When C on Cl's site in free-standing monolayer BiOCl is calculated with HSE06 (remark: the same atoms are lower as another defect; such sites, shapes and spins missed their lab check), the total spin magnetization for charge state +2 is 1 μB, the nearest-neighbor C–O distance in charge state +2 is 1.33 Å, the C Bader charge, charge state +2 is 0.86 e, the total spin magnetization for charge state +1 is 0.0 μB, the nearest-neighbor C–O distance in charge state +1 is 1.41 Å and the C Bader charge, charge state +1 is 0.38 e. When an O atom (bonded to 2 In and 2 Ga; 3.82 Å from the defect) at interstitial H (charge +1; as a hydroxyl; nearest metals In at 2.6 Å, In at 2.8 Å, In at 2.9 Å, In at 3.0 Å and Ga at 3.1 Å) in amorphous In-Ga-Zn oxide (In:Ga:Zn = 2:2:1) is calculated with r²SCAN (remark: such values missed their lab check; a learned potential made the glass), the NQCC C_Q for ¹⁷O is -2.35 MHz and the quadrupolar asymmetry is 0.42. When the reaction H2* → 2 H* on Mo(110) precovered with 2.3 PhEt per nm² (1.75 nm² cell, PhEt: ethylbenzene) is calculated with r2SCAN+rVV10//rev-vdW-DF2 (remark: not checked against measurements; it may split as it lands), the surface reaction energy ΔE, each adsorbate in its own cell is -1.04 eV. We ran r²SCAN on an O atom (bonded to 1 In, 1 Ga and 1 Zn; to 2 In, 1 Ga and 1 Zn without the defect; 2.92 Å from the defect) at an O vacancy holding one H (charge +1; as H on metal; the missing O was bonded to 3 In; nearest metals In at 1.9 Å, In at 2.1 Å, In at 2.1 Å, Zn at 3.2 Å and Zn at 3.4 Å) in a-InGaZnO4 (low density, 4.75 g/cc) (remark: such values missed their lab check; a learned potential made the glass) and found that its NQCC C_Q for ¹⁷O is 4.22 MHz and its quadrupolar asymmetry is 0.83. When CH3CH(a) → CH3(a) + CH(a) at the Al-terminated Al3Ta(110) surface is calculated with r2SCAN+rVV10//rev-vdW-DF2 (remark: not checked against measurements), the surface reaction energy ΔE, each adsorbate in its own cell is 0.24 eV. We ran ωB97X-D3(BJ) on gaseous Rh(NMe2)2⁺ (singlet, cation of: bis(dimethylamido)rhodium) (remark: a ground state's spin is unsure) and found that its ZPE is 4.457 eV. We ran PBEsol on rescaled r2SCAN geometries on cleavage fracture on a (0001) plane decorated with Al_Ru substitutional defects in hexagonal Ru (P6_3/mmc, No. 194) (3.95 Al atoms/nm² (1 per 4 primitive surface cells), charge-neutral supercell, cleaved between atomic layers 2.13 Å apart) (remark: not checked against measurements; may be of another magnetic state) and found that its W_sep(with Al) − W_sep(pure) per Al atom for rigid cleavage is -0.99 eV, its maximum traction under rigid separation (estimated at the r2SCAN peak-traction opening) is 38.3 GPa and its relative change in peak traction compared with the pure crystal, estimated at the r2SCAN peak opening is -9.1 %. When a free-standing (110) nanofilm (thickness 0.68 nm) of cubic Ir (Fm-3m, No. 225) (5-atomic-layer slab, ordered N adsorption on the top side at a coverage of 9.5 × 10¹⁴ atoms/cm², conduction along [1-10] at 300 K) is calculated with RPBE on rescaled r2SCAN geometries (remark: not checked against measurements; for the clean film: functionals differ widely on its moments), the G_bal/G_bal,clean along the same crystal direction is 0.758. We ran r2SCAN+rVV10 on rescaled rev-vdW-DF2 geometries on N absorbed interstitially just under the (111) surface of Rh (N coverage 5.3 atoms/nm² (3 per cell), most weakly bound atom at its most stable subsurface site within 2.15 Å of the surface, the rest staying adsorbed) (remark: the same calculation in rev-vdW-DF2 missed its lab check on pure metals; the slab may have a lower magnetic state) and found that its energy relative to adsorbed N is 1.32 eV. When N,N'-diisopropylacetamidine adsorbed on hydroxylated α-Al2O3(0001), with 15.3 bridging OH per nm² (adsorbed as the whole molecule, 0.73 per square nanometre) is calculated with ωB97M-V//r2SCAN+rVV10 (remark: not checked against measurements), the adsorbate binding energy Eb (more negative = stronger binding) is -0.99 eV. We ran r2SCAN+rVV10 on the reaction Si2H5* → SiH* + SiH4(g) (elimination from an adsorbed fragment; the group's SiH3 leaves with one of its own H atoms) at two bonded surface atoms (Si-Si2H5 and Si-H) on otherwise H-saturated Si(110) (in-plane supercell area 1.25 nm²) (remark: not checked against measurements; no saddle was found) and found that its activation energy barrier (Ea) is 2.15 eV. When the surface reaction Al(C2H5)2Cl_ads → Al(C2H5)Cl_ads + C2H5_ads at the Al/Co-terminated (110) surface of CoAl is calculated with rev-vdW-DF2, the r(Al···C) of the scissile bond in the transition structure is 2.48 Å, the imaginary frequency of the transition state (magnitude, rigid slab) is 100 cm^-1, the net Bader charge on the adsorbate in the activated complex is -0.01 e and the change in forward activation energy on including zero-point energy is 0.02 eV. We ran transition-state theory on r2SCAN+rVV10 on the reaction OH* + H2 → H* + H2O on disordered RuO2 layer on Ru(0001), with 3.8 OH per nm² (a model of ruthenium's native oxide) (1.57 nm² periodic slab, gas held at 10 Pa) (remark: this method missed its lab check on barriers; one patch of a glass that a learned potential made) and found that its Arrhenius activation energy for reaction from the adsorbed state (250 °C) is 0.52 eV, its log10 A (s⁻¹), reaction from the adsorbed state, 250 °C is 12.2, its log10(k/s⁻¹) from the adsorbed state at 250 °C is 7.2, its log10(k_rev/s⁻¹) at 250 °C is 2.7 and its decadic logarithm of the reaction probability per incident molecule at 250 °C is -6.2. When gaseous In(OiPr)2⁻ (singlet, anion of: diisopropoxoindium) is calculated with ωB97X-D3(BJ), the center-to-ligand d_min(In–O) is 2.108 Å, the max. central atom-ligand distance d(In-O) is 2.152 Å and the O–In–O angle is 96 °. When substitutional O at the Co site 0.9 Å below the Co/Si-terminated CoSi(100) surface (O shifts off the site during geometry optimization) is calculated with r2SCAN+rVV10 on rescaled rev-vdW-DF2 geometries (remark: the same calculation in rev-vdW-DF2 missed its lab check on pure metals; the slab may have a lower magnetic state; the clean slab may be magnetic), the substitutional incorporation energy of O from H2O gas, with H2 released and the displaced Co placed in ferromagnetic solid Co is 0.33 eV. We ran ωB97M-V//r2SCAN+rVV10 on N2H4 on alpha-cristobalite SiO2(101) bearing 4.9 surface Si-CH3 groups per nm² (adsorbed as the whole molecule, 0.61 per square nanometre) (remark: not checked against measurements) and found that its adsorbate binding energy Eb (more negative = stronger binding) is -0.41 eV. We ran ωB97X-D3(BJ) on gaseous ZnCl(OtBu)⁻ (doublet, anion of: (tert-butoxo)chlorozinc) and found that its Hirshfeld atomic charge of Zn is 0.08 e, its Hirshfeld atomic charge of Cl is -0.49 e, its Hirshfeld charge of the tert-butoxy group is -0.59 e, its Hirshfeld Nα − Nβ for the Zn atom is 0.83, its Hirshfeld Nα − Nβ for the Cl atom is 0.09 and its sum of Hirshfeld atomic spin populations over the tert-butoxido ligand is 0.07. We ran DD-r2SCAN on the O self-interstitial (O_i) in rutile SnO2 (P4_2/mnm, No. 136) (ground-state structure at each charge state q) (remark: not checked against measurements) and found that its V_rel (q = +2, EF = VBM) is 7.3 Å^3, its relaxation volume for q = +2, EF at the CBM is 24.5 Å^3, its formation energy shift per percent of tensile biaxial (001) strain, q = +2, at EF = EV is -136 meV/%, its lowest slope of formation energy vs. tensile strain among defect orientations, uniaxial stress along [100], charge +2, Fermi level at the valence band maximum is -51 meV/% and its max ∂E_form/∂ε for [100] uniaxial stress, tension positive, maximum taken over orientations, charge state q = +2, εF = VBM is -3 meV/%. We ran scalar-relativistic Hartree-Fock on a pair of neutral Sb and La atoms in vacuum (lowest state found, referenced to the free atoms) (remark: not checked against measurements) and found that its pair interaction energy at an interatomic distance of 0.8 Å is 792.3 eV, its pair interaction energy at an interatomic distance of 0.9 Å is 507.3 eV, its pair interaction energy at an interatomic distance of 1 Å is 331.1 eV, its pair interaction energy at an interatomic distance of 1.1 Å is 222.9 eV, its pair interaction energy at an interatomic distance of 1.2 Å is 154.1 eV and its pair interaction energy at an interatomic distance of 1.3 Å is 108.7 eV. We ran r2SCAN+rVV10 on bis(ethylcyclopentadienyl)ruthenium adsorbed on a full inhibitor layer of 1-octanethiol (bound by OctSH → C8H17S* + ½ H2; 6.1 per nm²), less one molecule per cell, on bare copper(111) (in-plane cell area 1.48 nm²) (remark: not checked against measurements) and found that its molecular ΔE_ads (negative for binding) is -0.64 eV. We ran r2SCAN+rVV10 on the reaction Hf(acac)3* + Cl* + Hacac(g) → Hf(acac)4* + HCl(g) at a top Hf atom (originally bonded to 4 O and 3 Cl) on chlorinated (-111)-oriented slab of monoclinic HfO2 with 9.2 × 10¹⁴ chlorine atoms per cm² (1.31 nm² slab cell) (remark: not checked against measurements; a state may be metastable; crowded by its periodic images; includes the strain of a crowded layer; may include a rearrangement of the surface) and found that its reaction energy for uptake of the ligand is 0.17 eV. We ran HSE06 on r2SCAN geometries on monoclinic Ga2O3 (C2/m, No. 12) (β-gallia-type structure, axes b < c < a, β = 104°, in hydrostatic tension) (remark: past the first instability in r2SCAN; on a coarse k-mesh that may miss the band edges) and found that its band-gap energy at the highest point of the r2SCAN stress–strain curve is 2.99 eV. We ran PBEsol on interfacial Cu in the Rh(111)/Ta-TaN(0001) coincidence interface (Ta-terminated TaN, WC structure type) (interfacial solute density of one atom per 1.00 nm², 16:13 surface cells in coincidence at 13.9°, TaN side strained by 1.5% and 1.5%) (remark: not checked against measurements; an idealized interface, with no sites tried inside the TaN) and found that its lowest segregation energy, referenced to a substitutional site in bulk Rh (negative values favour segregation) is -0.20 eV. When monoclinic Hf0.5Zr0.5O2, space group P21/c, doped with yttrium (6.25% of cation sites) and containing 1.56% compensating oxygen vacancies (coherent with the (111) plane of the polar phase at 0% biaxial strain, in its own most stable orientation, one SQS supercell (Hf15Zr15Y2O63)) is calculated with r2SCAN+rVV10 (remark: the monoclinic phase is strongly distorted), the mean qB(Y) is 2.26 e, the mean qB(Hf) is 2.73 e, the mean qB(Zr) is 2.69 e and the mean qB(O) is -1.36 e. We ran HSE06 on a Si vacancy near the interface of SiO2 on the polar faces of 4H-SiC (6.4 Å into the 4H-SiC from interface 2, the C face, (000-1), of 4H-SiC against SiO2, at a site bonded to 4 C) (remark: one site in one model; this method missed its lab check) and found that its effective correlation energy U_eff at charge state -2 is 0.30 eV and its effective correlation energy U_eff at charge state -3 is 0.47 eV. We ran ωB97M-V/C-PCM//B3LYP-D4 on the scission of the Si-N bond of Si(NH2)2(OH)-N(SiH3)2 (a Si3N4 model cluster) by OH⁻ in aqueous solution (with 3 extra explicit water molecules and 1 M etchant, via an associative route) (remark: this method missed its lab check) and found that its free energy of the pre-reaction complex with respect to the isolated reactants at 25 °C is -3.0 kJ/mol, its ΔG_TS1 relative to the sum of the isolated reactants (Si–O bond making, T = 25 °C) is 50.6 kJ/mol, its Gibbs energy of the addition intermediate at 25 °C measured from the isolated reactants is 23.0 kJ/mol, its Gibbs energy of the Si–N cleavage transition state (TS2) at 25 °C measured from the reactants at infinite separation is 56.2 kJ/mol and its Gibbs free energy change from the separated reactants to the product complex at 25 °C is -21.4 kJ/mol. We ran r²SCAN on the H–vacancy complex (H_i–V_O) in monoclinic HfZrO4 (Pc, No. 7) (polar orthorhombic phase, Hf and Zr in alternate (001) planes, charge -1, at a 4-fold site of O, C1 symmetry, local vibrational mode: the highest of 2) and found that its harmonic vibrational frequency is 1597 cm^-1 and its wavenumber ν̃ in the harmonic approximation for ²H on the defect's H site is 1137 cm^-1. When HCl/In2O3(111) (bixbyite phase, coverage 5.1 nm⁻², clean starting surface) (1.78 nm² slab cell) is calculated with r2SCAN+rVV10 (remark: a rebuilt layer, which a real surface needn't reach), the change in the vacuum level from the unmodified surface, with potentials aligned deep in the slab is 0.55 eV. When Y replacing Mo (YMo) in rhombohedral MoS2 is calculated with DD-RSH-CAM (remark: a charge may not be stable; this method missed its lab check), the ε(2-/3-) − Ev is 1.18 eV and the Ec − ε(2-/3-) is 0.21 eV. We ran CCSD(T)//ωB97X-D3(BJ) on ion-pair production in the gas phase (e + AlCl(OH) → Al(OH)⁺ + Cl⁻ + e) (remark: not checked against measurements) and found that its thermochemical onset at 0 K is 8.39 eV. We ran ωB97X-D3(BJ) on the transition state of the gas-phase reaction RuCp2 + Si(NH2)4 → Ru(NH2)Cp + Si(NH2)3(cyclo[CHCHCHCHCH]) (singlet path, step 2 of 2; second reactant: a molecular model of an amino group; surface modeled: silicon nitride) (remark: another of the model's groups binds in the highest saddle, which may lie too low) and found that its d(Si–C) for the bond formed by the reaction is 1.92 Å and its Mayer bond order for the silicon–carbon bond established in the course of the reaction is 0.84. We ran r²SCAN on a primary O recoil in Si2N2O (sinoite phase, lattice parameters c < b < a, knock-on atom bound to 2 Si, supercell of 200 atoms at 0 K, launched with 10.9 eV in the [-0.25 0.08 -1] direction, 75° from head-on toward a bonded neighbour, Si atom 4.8 Å ahead and 0.5 Å off the launch line, single run) (remark: not checked against measurements) and found that its max. PE over trajectory frames (perfect lattice taken as zero) is 9.38 eV.